First-principles data

Neutral I_Pb in La2PbI2 [R-3m] (35-site supercell, all Δμ = 0 relative to the elemental phases) was studied in r2SCAN+D3(BJ), where its ΔEf equals -1.01 eV.
Within PBEsol, TiNi4Cu3 [I4/mmm] is found to have a B0 of 196 GPa.